Simulation summary

We ran r²SCAN on orthorhombic IrV2O6 (space group Cmmm) and found that its largest atomic moment is 0.94 μB, its magnetisation is 0.14 T, its size of the spin polarisation at Fermi level is 70 % and its lead of parallel spins over the best other order is 7 meV per magnetic atom. We ran r²SCAN on tetragonal SrLaMo (space group I4/mmm) and found that its largest atomic moment is 0.15 μB, its magnetisation is 0.02 T and its size of the spin polarisation at Fermi level is 4 %. We ran r2SCAN+rVV10 on monoclinic CoAl2S4 (space group P21/m) and found that its largest atomic moment is 2.20 μB, its magnetisation is 0.00 T and its lead of parallel spins over the best other order is -119.1 meV per magnetic atom. When LaVF7 (space group P21/c) is calculated with r2SCAN+U+rVV10 (remark: the magnetic order is undecided), the largest atomic moment is 0.77 μB, the magnetisation is 0.09 T and the lead of parallel spins over the best other order is 0.0 meV per magnetic atom. When monoclinic Co2IrBi (space group C2/m) is calculated with r2SCAN+rVV10 (remark: the magnetic order is undecided), the largest atomic moment is 2.12 μB, the magnetisation is 0.71 T, the size of the spin polarisation at Fermi level is 36 % and the lead of parallel spins over the best other order is 0.0 meV per magnetic atom. We ran r2SCAN+U on trigonal CoZrRuO6 (space group P-31c) and found that its largest atomic moment is 1.44 μB, its magnetisation is 0.00 T and its lead of parallel spins over the best other order is -97 meV per magnetic atom. When rhombohedral Li6Ni2CuN3 (space group R-3) is calculated with r²SCAN, the largest atomic moment is 0.65 μB, the magnetisation is 0.00 T, the size of the spin polarisation at Fermi level is 0.00 % and the lead of parallel spins over the best other order is -12.1 meV per magnetic atom. We ran r²SCAN on Mn3Os3Ga2 (space group P-4m2) (remark: the magnetic order is undecided) and found that its largest atomic moment is 3.51 μB, its magnetisation is 0.00 T, its size of the spin polarisation at Fermi level is 0.00 % and its lead of parallel spins over the best other order is -186 meV per magnetic atom.